Simulation summary

* amorphous SiO2 with 4.1 OH per nm², reaction O-H* + MoCl5 → O-MoCl4* + HCl at a full inhibitor layer of benzoic acid (bound by PhCOOH + OH* → C7H5O2* + H2O; 3.4 per nm²), less one molecule per cell,, 1.45 nm² cell: r2SCAN+rVV10 (remark: one patch of a glass that a learned potential made; the slab has a lower form) interatomic distance between the reacting hydrogen and chlorine atoms at the transition state 1.37 angstrom, interatomic distance between the reacting molybdenum and oxygen atoms at the transition state 2.02 angstrom, interatomic distance between the reacting oxygen and hydrogen atoms at the transition state 1.55 angstrom, interatomic distance between the reacting molybdenum and chlorine atoms at the transition state 2.61 angstrom
* amorphous HfO2 surface with an OH density of 6.7 nm⁻², reaction O-H* + HfCl4 → O-HfCl3* + HCl at a full inhibitor layer of dichlorodimethylsilane (bound by SiMe2Cl2 + H* → SiC2H6Cl* + HCl; 3.3 per nm²), 1.19 nm² cell: r2SCAN+rVV10 (remark: one patch of a glass that a learned potential made) interatomic distance between the reacting hydrogen and chlorine atoms at the transition state 1.41 angstrom, interatomic distance between the reacting hafnium and oxygen atoms at the transition state 2.11 angstrom, reacting O-H distance at the transition state, shortest of 3 1.00 angstrom, longest reacting O–H bond distance in the transition-state structure, of 3 3.18 angstrom, interatomic distance between the reacting hafnium and chlorine atoms at the transition state 2.65 angstrom